Ag2ZnGa2S5 (Cm) ((001)-plane biaxial strain: -1.5%, cell clamped out of plane) was studied in WC, where its conduction-band effective mass equals 0.16 m_0. Within WC, Ti3NbCu2 (P4/mmm) (biaxially strained by +2.4% in the (100) plane) is found to have a near-Fermi-level density of states (DOS, window half-width ≈ 0.2 eV) of 1.424 states/eV per atom. PbAs (P6_3/mmc) was studied in r²SCAN, where its near-Fermi-level density of states (DOS, window half-width ≈ 0.2 eV) equals 0.400 states/eV per atom and its Fermi-surface average of v_F equals 7.063 10⁵ m/s. Y4CPb2 (I4/mmm) was studied in SevenNet-l3i5 (machine-learned potential), where its Voigt–Reuss–Hill shear modulus equals 17.79 GPa, its modulus of elasticity (Hill average) equals 48.86 GPa, its second-order elastic constant C11 equals 120.4 GPa, its second-order elastic constant C12 equals 32.89 GPa, its second-order elastic constant C13 equals 35.75 GPa and its second-order elastic constant C33 equals 130.9 GPa. KLiCdSe2 (C2/m) was studied in LMBJ, where its directionally averaged hole effective mass (harmonic mean) equals 0.955 m_0. Within TM, TaW2S2Se4 (P3m1) (at p = 2 GPa) is found to have a near-Fermi-level density of states (DOS, window half-width ≈ 0.2 eV) of 0.300 states/eV per atom. CaIn2S4 (R3m) was studied in LDA, where its ΔH_f equals -1.01 eV/atom. Within revPBE0, BeAs2 (C2/c) (at 8 GPa) is found to have a computed band-gap energy of 1.69 eV.